Q: What does DFT-r2SCAN give for monoclinic Fe7Ge3 [C2/m, no. 12]?
A: The incompressibility is 142 GPa.

Q: What does DFT-r2SCAN give for cubic ordered Ba0.5Ca0.5Sn2 [F-43m, no. 216]?
A: The nearest-neighbour Sn–Sn distance is 3.12 Å, the minimum barium–tin bond distance d_min is 3.73 Å and the minimum calcium–tin bond distance d_min is 3.75 Å.

Task: estimate the r2SCAN+rVV10 result for NaAg2HfF8 [P2/m].
Answer: me* along b 40 m0

Task: estimate the r2SCAN+SOC result for orthorhombic CuNiSnS4 [Imma, no. 74].
Answer: μ₀M_spin 0.09 T

Task: estimate the DFT-r2SCAN result for Nb2IrZn [Pmmm].
Answer: C11 360 GPa, C12 152 GPa, C13 111 GPa, C22 327 GPa, C23 169 GPa and C33 326 GPa

Q: What does DFT-r2SCAN give for orthorhombic Pt5Cu2Al [Pbam, no. 55]?
A: The magnitude of the Al quadrupole coupling constant is 5.75 MHz and the maximum aluminum nuclear quadrupole resonance (NQR) frequency is 1.59 MHz.

Task: estimate the DFT-r2SCAN result for orthorhombic VIr3 [Pmmn, no. 59].
Answer: Fermi-level DOS including spin-orbit effects 0.58 per eV per atom and E_coh with spin-orbit coupling 6.45 eV/atom

Q: What does r2SCAN+rVV10 give for orthorhombic BaYAgTeSe2 [Cmcm, no. 63]?
A: The energy separation between the two highest valence bands is 0.08 eV.